With PBE, we obtain for La2O6ScV [P4/mmm] an electronic DOS in a window of about ±0.2 eV centered on the Fermi energy of 0.275 states/eV per atom, a spin polarization P close to the Fermi level of 94.58 % and a maximum site-projected spin moment of 1.897 μ_B.
With LDA, we obtain for 1T-PtSe2 [P-3m1] (biaxially strained by -4.5% in the (0001) plane) an electronic DOS in a window of about ±0.2 eV centered on the Fermi energy of 0.252 states/eV per atom.
With r²SCAN, we obtain for AgGaRe2 [P4/mmm] (under 8 GPa) an electronic DOS in a window of about ±0.2 eV centered on the Fermi energy of 0.799 states/eV per atom and a mean magnitude of the group velocity on the Fermi surface of 4.675 10⁵ m/s.
Calculations on bcc Fe with LDA+SOC yield an electronic DOS in a window of about ±0.2 eV centered on the Fermi energy of 0.997 states/eV per atom, a mean magnitude of the group velocity on the Fermi surface of 3.750 10⁵ m/s and a maximum site-projected spin moment of 2.196 μ_B. When it is measured, the ordered moment is 2.22 μB (bcc, for Fe, polarised neutron diffraction).